First-principles data

## amorphous In2O3, In atom (bonded to 5 O; to 6 O without the defect; 3.75 Å from the defect) at an O vacancy (charge +2; the missing O was bonded to 3 In; nearest metals In at 2.3 Å, In at 2.3 Å, In at 2.6 Å, In at 3.0 Å and In at 3.5 Å)
LAK on r2SCAN geometries results
remark: such values missed their lab check, which had only other elements; a learned potential made the glass; includes a lasting rearrangement of the glass
¹¹⁵In NQCC (C_Q): 287 MHz